First-principles data

scheelite GeO$_{4}$Zr, tellurium dopant on a germanium site, 1/4 substitution / M05 / calculated widest gap in the density of states around E$_{F}$ 4.676 eV / calculated E$_{gap}$ (HOMO-LUMO) 4.676 eV
thortveitite-type In$_{2}$O$_{7}$Si$_{2}$, silver dopant on an indium site, 1/6 substitution / hybrid DFT (HSE06) / calculated widest gap in the density of states around E$_{F}$ 2.345 eV / calculated E$_{gap}$ (HOMO-LUMO) 1.869 eV / total magnetization of the cell 2 Bohr magnetons / max. atomic spin moment m$_{s}$ 0.877 Bohr magnetons
rock-salt GaN, titanium dopant on a gallium site, 1/27 substitution / AM05 / calculated widest gap in the density of states around E$_{F}$ 0.788 eV / calculated E$_{gap}$ (HOMO-LUMO) 0.000 eV [experimental value: undoped GaN (P63mc): band gap 3.5 eV (bulk)]
C$_{2}$Co$_{3}$O$_{10}$Se$_{2}$ (space group No. 12), nickel dopant on a cobalt site (site 1 of 2), 1/6 substitution / vdW-DF2 (remark: doubtful: the moment doesn't fit the electron count, so bands are partly filled on this k-mesh) / calculated widest gap in the density of states around E$_{F}$ 0.289 eV / calculated E$_{gap}$ (HOMO-LUMO) 0.000 eV
Br$_{2}$Se$_{2}$Zr (space group No. 12), neutral native selenium interstitial, supercell of 30 atoms / BEEF-vdW / calculated widest gap in the density of states around E$_{F}$ 0.875 eV / calculated E$_{gap}$ (HOMO-LUMO) 0.875 eV
KCu2TaSe4 (space group Pm) / DD-r²SCANH / calculated widest gap in the density of states around E$_{F}$ 2.947 eV / calculated E$_{gap}$ (HOMO-LUMO) 2.947 eV
INa$_{2}$O$_{6}$Sc (space group No. 148), tellurium dopant on an iodine site, 1/4 substitution / hybrid DFT (HSE06) / calculated widest gap in the density of states around E$_{F}$ 3.984 eV / calculated E$_{gap}$ (HOMO-LUMO) 0.000 eV
NaO2Br (space group P21/c), Cl substituting for Br, 12.5% Cl / hybrid DFT (HSE06) / calculated widest gap in the density of states around E$_{F}$ 3.777 eV / calculated E$_{gap}$ (HOMO-LUMO) 3.777 eV